{"compound": "HfSnSi2O8", "space_group": "P1", "method": "LDA", "remark": "doubtful: it includes the strain energy of another functional's geometry", "enthalpy of mixing ΔH_mix from the C2 end members SnSiO4 and HfSiO4 [meV atom⁻¹]": 9.285}